- Ti2Pt3AuAl14 in I4mm, point defect He_i: r²SCAN (remark: in a cell of 40 atoms) binding energy of one added He atom -1.13 eV, volume that one added He atom takes up 4.0 Å³
- BiSbSiO5 in P2_1: r²SCAN energy of formation -1.94 eV per atom
- Ca4Cd2As2Se3 in P-3m1: G0W0 with spin-orbit coupling calculated band gap 2.21 eV
- ordered Mg0.5Zn0.5BeTe2 in I-4: r²SCAN+rVV10 net moment 0.00 μB per atom
- InI in Fm-3m, point defect H_i: r²SCAN, against HSE06's band edges defect's donor level, below the conduction-band bottom 1.20 eV, defect's acceptor level, above the valence-band top 0.53 eV, defect's deepest level, from the nearer band edge 0.53 eV, formation energy of interstitial H⁺ at the valence-band top 1.19 eV
- Ta3C2 in R-3: r²SCAN volume 12.8 Å³ per atom
- Cu2BeGeS4 in I-42m: r²SCAN density 4.08 g/cm³, energy above competing phases 26 meV/atom, cohesive energy 4.00 eV/atom
- Mg31Pd2Zr15O64 in P1: r²SCAN density 3.89 g/cm³, energy above competing phases 117 meV/atom, cohesive energy 5.99 eV/atom
- La2ZrS5 in Pnma: r²SCAN+rVV10 calculated band gap 1.39 eV
- Cs5Sr2Ta2O8F3 in R-3m: PBE0 calculated least direct gap 5.76 eV, density 4.53 g/cm³, energy above competing phases -13 meV/atom
- CdAl2SiAs4 in I-4: r²SCAN+rVV10 shear modulus 39 GPa, Young's modulus 100 GPa
- LuO(OH) in Pnma: r²SCAN volume 11.4 Å³ per atom